HSE06 hybrid DFT gives TlRbLi₂Te₂ (thallium rubidium lithium telluride) (#99) a computed direct gap Eg,dir of 2.079 eV.
r2SCAN meta-GGA predicts that Sr₂IrInO₆ (strontium iridium indium oxide) (#12) has a net spin moment of 0.20 Bohr magnetons per atom.
MS-B86bl gives HfO₃ (hafnium oxide) (#166) a density of states within about 0.4 eV of the Fermi energy of 1.153 states/eV per atom.
mBEEF gives Hf3Zr3AgSb2 (P-62m) an enthalpy of formation of -0.48 eV/atom.